When a surface Zr atom (bonded to 6 O, and to Cl of the adsorbate; 1.2 Å below the adsorbate-free surface's top heavy atom; one of 4 alike) beside the adsorbed product of the step HfCl4 → HfCl3* + Cl* on pristine (-111) facet of m-ZrO2 (coverage 0.75 × 10¹⁴ cm⁻²) is calculated with PBEsol ΔSCF on r2SCAN+rVV10 geometries (remark: its lab check passed, but had no case like this; the product may have lower forms; less sure for a transition metal in a compound), the core-level Zr 3d5/2 binding-energy shift (relative to the substrate's own line) is 0.13 eV. When the reaction Hf(NMe2)4 → HfC8H24N4(H)* (in which the surface's O-H bond parts, with what it took from the surface in brackets; Hf(NMe2)4 = tetrakis(dimethylamido)hafnium) at a full inhibitor layer of benzenethiol (bound by PhSH + OH* → C6H5S* + H2O; 4.2 per nm²), less one molecule per cell, on amorphous HfO2 with 6.7 OH/nm² (A = 1.19 nm² per cell) is calculated with ωB97M-V//r2SCAN+rVV10 (remark: not checked against measurements; one patch of a glass that a learned potential made), the reaction energy (from the separated reactants to the adsorbed products) is -1.95 eV. We ran r2SCAN+rVV10 on Ni adatom on a free-standing 1H-WSe2 monolayer with two neighbouring V_Se2 column vacancies, top and bottom Se missing in each (remark: not checked against measurements; assumes that the spin changes freely; leaving the opening costs more) and found that its barrier to pass through the sheet from its deepest site is 1.04 eV. We ran rev-vdW-DF2 on Hf(MeCp)(NH3) adsorbed on Hf/N-terminated HfN(100) (remark: the program warned about an electronic state) and found that its shortest bond from adsorbate Hf to surface N is 2.16 Å, its shortest bond from adsorbate Hf to surface Hf is 3.15 Å, its shortest bond from adsorbate C to surface Hf is 2.66 Å, its shortest bond from adsorbate H to surface Hf is 2.31 Å, its longest Hf-C bond length within the adsorbate is 2.56 Å and its longest C-C bond length within the adsorbate is 1.50 Å. When a free-standing wire, 0.73 nm across and running along [0001], of Os in #194 (13 atoms per unit cell) is calculated with r2SCAN meta-GGA (remark: magnetic here, unlike the bulk, perhaps spuriously; functionals differ widely on its moments; a lower magnetic state may have been missed), the density of states at the Fermi level is 0.641 states/(eV atom). We ran ωB97M-V//r2SCAN+rVV10 on XeF2 adsorbed on amorphous Al2O3 with 7.2 OH per nm² (coverage 0.90 per nm², reacted: split into Xe (unbound) and 2 × F (on Al), 2 Xe-F bonds opened) (remark: not checked against measurements; one small patch, and a learned potential made the glass; the surface is metastable, as it has a lower form; other products may be lower) and found that its reactive adsorption energy from the gas (negative if exothermic) is -2.25 eV. We ran B2GP-PLYP-D3(BJ)//ωB97X-D3(BJ) on the gas-phase dissociative electron attachment e⁻ + AgO → Ag⁻ + O (remark: not checked against measurements) and found that its thermochemical threshold energy at 0 K is 0.70 eV. We ran B2GP-PLYP-D3(BJ)//ωB97X-D3(BJ) on the gas-phase dissociative electron attachment e⁻ + BCl(OEt) → B(OEt)⁻ (as loosely held pieces) + Cl (remark: not checked against measurements) and found that its thermochemical threshold energy at 0 K is 2.29 eV. When Br atom loss from gaseous TiClBr2 to form TiClBr is calculated with B2GP-PLYP-D3(BJ)//ωB97X-D3(BJ) (remark: not checked against measurements), the bond dissociation energy at 0 K is 3.82 eV. We ran DFT-LDA on rutile TiO2 with 2 Al_Ti and 1 V_O per 8-f.u. cell (film orientation: (110), biaxial strain: +2%, space group: Cm, configuration: lowest in energy found, axes: ideal rutile cell with a ≤ b) (remark: not checked against measurements) and found that its lattice constant a is 4.521 Å, its lattice constant b is 4.521 Å, its lattice constant c is 2.986 Å, its volume per formula unit is 30.52 Å³ and its largest deviation of a cell angle from 90° is 0.4 degrees. When anatase TiO2 with 1 Sr for Ti and 2 F for O in 8 formula units (lowest arrangement found, stress-free, space group P-42m) is calculated with DFT (PBEsol) (remark: not checked against measurements), the calculated band gap is 2.06 eV. We ran HSE06 hybrid DFT on the Sb(Si)–N(i) pair in Si (charge +1, spin 1/2, about Cs symmetry, nucleus: Si with 4 Si at 2.33 to 2.36 Å, 3.72 Å from the atom with the most spin, mean of 2 alike) (remark: sensitive to the k-mesh) and found that its net spin on the atom (in its Voronoi cell) is 0.031 electrons, its net s spin on the atom (in its PAW sphere) is 0.003 electrons, its net p spin on the atom (in its PAW sphere) is 0.010 electrons and its net d spin on the atom (in its PAW sphere) is 0.001 electrons. When HF2⁻-induced Si–O bond scission in Si(CH3)(OH)2–OH (low-k OSG cluster model) in aqueous solution (plus 3 explicit H2O, etchant conc. 1 M, proceeding associatively on a path other than the lowest found) is calculated with r2SCAN-D4/SMD//B3LYP-D4 (remark: this method missed its lab check), the Gibbs energy barrier at 25 °C (largest rise from the reactants or any minimum reached first) is 62.0 kJ/mol. When the gas-phase reaction Sn(tBu)(NMe2)3 → SnH(tBu)(NMe2)2 + MeN=CH2 is calculated with ωB97M(2)//PBE0-D3(BJ) (remark: not checked against measurements), the reaction enthalpy at 298 K is 99.5 kJ/mol. We ran r2SCAN+rVV10 on a rutile (001) TiO2/GeO2 SL ((m, n) = (2, 1) cation layers, stress σ = 0, SG P21/c, ideal rutile basis, a ≤ b) (remark: this method missed its lab check; undoped rutile TiO2 comes out much too soft) and found that its soft-mode frequency along a is 129 cm-1, its soft-mode frequency along b is 131 cm-1, its soft-mode frequency along c is 267 cm-1, its soft-mode share of the ionic permittivity along a is 0.21, its soft-mode share of the ionic permittivity along b is 0.20 and its soft-mode share of the ionic permittivity along c is 0.84. When thermal ALD of CoSi2 on Si-terminated CoSi2(111) from Co(iPr-amd)2, then SiHCl3, then H2 (doses: 10 Pa for 2 s then 100 Pa for 10 s then 100 Pa for 10 s, with 5 s purges, iPr-amd: N,N'-diisopropylacetamidinate) is calculated with a mean-field microkinetic model on rev-vdW-DF2 (worse than guessing on published processes) (remark: this model missed its lab check; growth from the precursor alone may be false; the precursor already loosens a ligand as it lands; the model has no sink for the precursor's carbon, so any that stays limits growth; saturation is unsure, as dense layers rebuild the surface; self-limited growth, off the film's composition, with solid Si3N4 favoured; growth that counts as self-limited may still rise with the dose), the net Co growth per cycle (400 °C) is 29 atoms/nm² and the net Si growth per cycle (400 °C) is 3.3 atoms/nm². We ran a collision-limit estimate on CCSD(T)//PBE0-D3(BJ) on the gas-phase reaction SbEt3 → SbEt2 + Et (remark: not checked against measurements) and found that its log10 of an upper bound on the high-pressure rate constant in s⁻¹ (200 °C) is -5.9, its log10 of an upper bound on the high-pressure rate constant in s⁻¹ (300 °C) is -1.4 and its log10 of an upper bound on the high-pressure rate constant in s⁻¹ (400 °C) is 1.8. When the gas-phase dissociative ionization e⁻ + n-C4H10 → nBu⁺ (rearranged) + H + 2 e⁻ (parent molecule: butane) is calculated with CCSD(T)//ωB97X-D3(BJ), the thermochemical threshold energy at 0 K is 11.42 eV. When an O atom (neighbours Ga at 1.84 Å (which has 5 O), Zn at 1.98 Å (4 O), In at 2.11 Å (5 O), In at 2.35 Å (6 O)) in amorphous In-Ga-Zn-O (In:Ga:Zn = 1:1:2) (pristine, quenched model 3) is calculated with HSE06 ΔSCF on r2SCAN geometries (remark: not checked against measurements; a learned potential made the glass), the core-level O 1s binding-energy shift (relative to its element's mean in the defect-free film) is -0.06 eV. When the reaction SiH2Cl2* → SiHCl2* + H* on Ni/Si-terminated NiSi(111) precovered with 2.6 Si per nm² (1.16 nm² cell) is calculated with RPBE//rev-vdW-DF2 (remark: not checked against measurements), the reaction energy (each species adsorbed separately) is -0.74 eV. When the gas-phase dissociation GeMe(CF3) → GeMe + CF3 is calculated with ωB97M-V//ωB97X-D3(BJ) (remark: not checked against measurements), the bond dissociation energy at 0 K is 2.86 eV. We ran ωB97X-D3(BJ) on the gas-phase Al(CH3)2Cl···AlI3 adduct formed prior to ligand exchange to Al(CH3)ClI and Al(CH3)I2 (singlet state) and found that its Al-C distance (bond that the reaction forms) is 4.15 Å and its Al-C Mayer bond order (bond that the reaction forms) is 0.00. We ran r2SCAN meta-GGA on an O atom (bonded to 1 In and 3 Zn; 2.84 Å from the defect) at an O vacancy holding two H (charge 0; as two H on metals; the missing O was bonded to 1 In and 3 Zn; nearest metals Zn at 1.9 Å, Zn at 2.1 Å, Zn at 2.2 Å, In at 2.3 Å and Zn at 3.0 Å) in amorphous ternary oxide containing indium and zinc in a mole ratio of 1 to 3 (remark: not checked against measurements; a learned potential made the glass; with the core hole its sign may differ) and found that its initial-state O 1s binding-energy shift (relative to its element's mean in the defect-free film) is -0.30 eV and its initial-state O 1s binding-energy shift (relative to the same atom without the defect) is -0.13 eV. We ran r2SCAN+rVV10 on the reaction O-[C5H15N2Si]* + MoO2Cl2 → O-MoOCl2(O[C5H15N2Si])* at a full inhibitor layer of tris(dimethylamino)(methyl)silane (bound by SiMe(NMe2)3 + H* → SiC5H15N2* + C2H7N; 1.4 per nm²), less one molecule per cell, on amorphous SiO2 with 4.1 OH/nm² (A = 1.45 nm² per cell) (remark: one patch of a glass that a learned potential made; the slab has a lower form) and found that its Bader charge of the reacting Si atom at the transition state is 3.14 e and its Bader charge of the reacting Mo atom at the transition state is 2.53 e. When an O vacancy holding one H (charge 0; as H on metal; the missing O was bonded to 4 In; nearest metals In at 2.1 Å, In at 2.2 Å, In at 2.6 Å, In at 2.7 Å and Ga at 3.6 Å) in amorphous InGaZnO4 of low density (5.53 g/cm³) is calculated with r2SCAN meta-GGA (remark: not checked against measurements; a learned potential made the glass; this form is never the stable one in HSE06), the standard deviation of the whole ESR pattern from In, Ga and H hyperfine splittings is 287.7 mT, the standard deviation of the whole ESR pattern from In, Ga and H hyperfine splittings (without the nucleus that adds most) is 65.8 mT and the participation ratio of the spin (as a share of a cell of about 170 atoms) is 0.044. When the reaction RuCp2 → C10H9Ru* + H* (by C-H scission; RuCp2 = bis(cyclopentadienyl)ruthenium) at a full inhibitor layer of butylphosphonic acid (bound by BuPO3H2 → PC4H10O3* + ½ H2; 5.7 per nm²), less one molecule per cell, on bare Ru(0001) (1.57 nm² cell) is calculated with rev-vdW-DF2//r2SCAN+rVV10 (remark: not checked against measurements; the reference layer relaxed to a lower form), the reaction energy (from the separated reactants to the adsorbed products) is 1.39 eV. When Na(As) in α-As2Te3 in #12 (Wyckoff position 4i, 3-fold coordinated by Te, average bond length 2.66 Å) is calculated with r2SCAN+rVV10 with HSE06 band edges (remark: a lower state may be missing; spin-orbit coupling matters here, and is left out; this method missed its lab check), the transition level above valence band (0/-2) is 0.21 eV and the transition level below conduction band (0/-2) is 0.55 eV. We ran r2SCAN+rVV10 on the AbA BcB AbA BcB AbA BcB polytype of 6-layer MoS2 (anion positions in capital letters, lowest atomic plane first) (remark: not checked against measurements) and found that its share of the conduction band minimum on layer 5 from the bottom is 50 % and its share of the conduction band minimum on layer 6 from the bottom is 0.00 %. When the reaction Si2H6* + Cl* → SiH3SiH2* + HCl* on Si-terminated C54-TiSi2(111) precovered with 10.3 Cl per nm² (in-plane cell area 1.36 nm²) is calculated with rev-vdW-DF2 (remark: not checked against measurements; the surface itself rearranges; the layer rearranges into a lower form than its reference; an adsorbed state may be short-lived; it may split as it lands; the layer rearranges into a higher form than its reference, and a lower one may exist; the layer has a lower arrangement that the search missed; may include a further rebuilding of the surface), the reaction energy (each species adsorbed separately) is 0.34 eV. We ran CCSD(T)//ωB97X-D3(BJ) on the bimolecular gas-phase exchange WF6 + BH3 → WHF5 + BH2F (remark: not checked against measurements) and found that its reaction enthalpy at 298 K is 19.3 kJ/mol. We ran harmonic transition-state theory on RPBE//rev-vdW-DF2 on the reaction of adsorbed Al(CH3)2ClI with adsorbed TiI3 to give adsorbed Ti(CH3)I3 and adsorbed Al(CH3)ClI on Al-terminated γ-TiAl(110) (remark: the saddle is only one stage's, and another may be higher; the barrier may be too low, as DFT didn't follow the whole path; DFT didn't follow the whole path) and found that its log10 of the forward rate constant in s⁻¹ (200 °C, per site at unit coverages) is -1.0, its log10 of the forward rate constant in s⁻¹ (300 °C, per site at unit coverages) is 1.2, its log10 of the forward rate constant in s⁻¹ (400 °C, per site at unit coverages) is 2.8 and its log10 of the backward rate constant in s⁻¹ (300 °C, per site at unit coverages) is 2.1. When the Σ13 (510)[001] symmetric tilt grain boundary in CsCl-type RuAl is calculated with r2SCAN meta-GGA (remark: not checked against measurements), the grain boundary energy is 1.439 J/m² and the excess volume per area is 0.20 Å.